Calculated properties

formula & system & theory & remark & shortest Cl_ads–Zn_surf bond distance [Å] & shortest Al_ads–O_surf bond distance [Å] & largest change in Al-Cl bond length on adsorption [Å] \\
\hline
AlCl₃/fluorinated w-ZnO(101̄0) (11.9 F nm⁻²) & molecular adsorption, coverage 0.75 nm⁻² & r2SCAN+rVV10 & the surface is metastable, as it has a lower form; at best metastable, as a reacted form is lower in r2SCAN+rVV10; a bond of the surface opens & 2.45 & 1.74 & 0.188 \\